DFT results

Q: What does r2SCAN+rVV10 and r2SCAN give for Mg2SeTe (Cm, no. 8)?
A: The elastic constant (C46) is 5.1 GPa.

Q: What does r2SCAN+rVV10 and r2SCAN give for K2Se2 (P-62m, no. 189)?
A: The elastic constant (C11) is 33.3 GPa, the elastic constant (C12) is 17.2 GPa, the elastic constant (C13) is 11.4 GPa, the elastic constant (C33) is 28.5 GPa and the elastic constant (C44) is 11.6 GPa.

Task: estimate the DFT (r2SCAN) result for ZnTiNb2O8 (P2).
Answer: elastic constant (C46) -0.4 GPa

Q: What does DFT (r2SCAN) give for CaAl2O4 (P21)?
A: The elastic constant (C11) is 181 GPa, the elastic constant (C12) is 73.0 GPa, the elastic constant (C13) is 61.1 GPa, the elastic constant (C22) is 153 GPa, the elastic constant (C23) is 34.9 GPa and the elastic constant (C33) is 128 GPa.

Task: estimate the r2SCAN and PBEsol+U result for MnS5Sr2Zr (Cmc21, no. 36).
Answer: elastic constant (C11) 112 GPa, elastic constant (C12) 27.2 GPa, elastic constant (C13) 25.4 GPa, elastic constant (C22) 77.5 GPa, elastic constant (C23) 33.8 GPa and elastic constant (C33) 50.6 GPa

Task: estimate the r2SCAN and HSE06 result for Gd3MgAlS7 (P63).
Answer: elastic constant (C11) 112 GPa, elastic constant (C12) 32.0 GPa, elastic constant (C13) 42.9 GPa, elastic constant (C33) 99.3 GPa and elastic constant (C44) 42.4 GPa

Q: What does DFT (r2SCAN) give for CdSe4Zn3 (P-43m, no. 215)?
A: The elastic constant (C11) is 81.8 GPa, the elastic constant (C12) is 51.2 GPa and the elastic constant (C44) is 34.1 GPa.

Q: What does DFT (r2SCAN) give for mullite-type Al5BO9?
A: The elastic constant (C11) is 342 GPa, the elastic constant (C12) is 112 GPa, the elastic constant (C13) is 134 GPa, the elastic constant (C22) is 240 GPa, the elastic constant (C23) is 124 GPa and the elastic constant (C33) is 267 GPa.